We ran PET-OMAD-S (machine-learned potential) on Al substituting for Zn (next to 3 In and 6 La) in LaZnIn (space group P31m) (1 in 9) and found that its substitution energy is 0.06 eV.
When a Sb atom occupying a vanadium lattice site in corundum-type V₂O₃ (substitution level 1/16) is calculated with HSE (remark: doubtful: it includes the strain energy of another functional's geometry), the substitution energy is 6.11 eV.
When a P atom occupying a Se lattice site in Rh₃Bi₂Se₂ (space group No. 12) (substitution level 1/8) is calculated with HSE, the substitution energy is 0.46 eV.
When a Mg atom occupying a Na lattice site in NaTlO₂ (space group No. 141) (substitution level 1/8) is calculated with HSE (remark: doubtful: it includes the strain energy of another functional's geometry), the substitution energy is -1.46 eV.
When a Zn atom occupying an Al lattice site (next to 6 Al, 1 Pt and 7 Rh) in Rh₅PtAl₆ (space group No. 12) (substitution level 1/18) is calculated with r²SCAN, the substitution energy is 0.85 eV.
We ran LAK on a Fe atom occupying a Si lattice site in Ta₂Si (space group No. 140) (substitution level 1/8) (remark: doubtful: it includes the strain energy of another functional's geometry) and found that its substitution energy is 1.64 eV.
When a Ga atom occupying a Be lattice site in Be₂Hf (space group No. 191) (substitution level 1/24) is calculated with GGA-PBEsol, the substitution energy is -0.92 eV.
We ran MS0 on Sb substituting for Pd in PdIn (space group Pm-3m) (1 in 16) (remark: doubtful: it includes the strain energy of another functional's geometry) and found that its substitution energy is 2.79 eV.
We ran GGA-PBEsol on N substituting for O (site 4 of 5) in NaNb3O8 (space group Pmmn) (1 in 32) and found that its substitution energy is 4.92 eV.
We ran optB88-vdW on Cl substituting for S (site 5 of 6) in Zn7S6Te (space group P1) (1 in 12) (remark: doubtful: it includes the strain energy of another functional's geometry) and found that its substitution energy is 1.43 eV.
When Li substituting for Ag in Mo7Ag (space group C2/m) (1 in 4) is calculated with PET-MAD-S 1.6 (machine-learned potential), the substitution energy is -0.96 eV.
We ran LDA on a Cl atom occupying a S lattice site in HfSSe (space group No. 2) (substitution level 1/12) (remark: doubtful: it includes the strain energy of another functional's geometry) and found that its substitution energy is -0.49 eV.
When K substituting for Rb in RbH2SeI (space group Pmma) (1 in 8) is calculated with r²SCAN, the substitution energy is 0.09 eV.
We ran GGA-PBEsol on a Sn atom occupying a Ga lattice site (site 2 of 4) in ordered Ga₀.₅Al₀.₅As₀.₆₂₅Sb₀.₃₇₅ (space group No. 156) (substitution level 1/12) and found that its substitution energy is 0.90 eV.
We ran LDA on a Re atom occupying a Bi lattice site in Bi₄Si₃O₁₂ (space group No. 220) (substitution level 1/8) (remark: doubtful: it includes the strain energy of another functional's geometry) and found that its substitution energy is 4.02 eV.
We ran PET-OMAD-S (machine-learned potential) on a Ti atom occupying a Sc lattice site in La₃ScZn₄ (space group No. 123) (substitution level 1/4) and found that its substitution energy is 0.45 eV.